Formula	System	Theory	Remark	O 1s chemical shift in binding energy, referenced to the average of all O sites in the defect-free film [eV]
a-InGaZnO4 (cooling rate 270 K/ps)	O atom (neighbours Ga at 1.82 Å (which has 4 O), Zn at 1.88 Å (4 O), Zn at 2.14 Å (4 O), In at 2.26 Å (5 O); 2.81 Å from the defect) at an O vacancy holding two H (charge 0; as two H on metals; the missing O was bonded to 2 In and 1 Ga; nearest metals Ga at 1.8 Å, In at 2.3 Å, Zn at 2.8 Å, In at 2.9 Å and Zn at 3.5 Å)	r2SCAN ΔSCF	not checked against measurements; a learned potential made the glass; includes a lasting rearrangement of the glass	0.42